{"compound": "As1 P1 Zn1", "space_group": "P3m1", "method": "HSE06", "E_f [eV per atom]": 0.16}
{"compound": "Ag3 Ir4", "space_group": "I4/mmm", "method": "LDA", "remark": "doubtful: it includes the strain energy of another functional's geometry", "E_f [eV per atom]": 0.22}
{"compound": "Al1 Hg1 Zr2", "space_group": "Amm2", "method": "BEEF-vdW", "E_f [eV per atom]": -0.18}
{"compound": "Ag2 Cu1 P1 S4", "space_group": "I-42m", "method": "PBEsol", "E_f [eV per atom]": -0.20}
{"compound": "Hf1 Mg1 O6 Sc2", "space_group": "R-3", "method": "LDA", "remark": "doubtful: it includes the strain energy of another functional's geometry", "E_f [eV per atom]": -3.63}
{"compound": "Mn1 Nb7", "space_group": "I4/mmm", "method": "PET-OMat-S (machine-learned potential)", "E_f [eV per atom]": 0.02}
{"compound": "La2Co2Ge", "space_group": "R-3m", "method": "r2SCAN+rVV10", "E_f [eV per atom]": -0.21}
{"compound": "Ag5Sn", "space_group": "R32", "method": "LDA", "remark": "doubtful: it includes the strain energy of another functional's geometry", "E_f [eV per atom]": 0.00}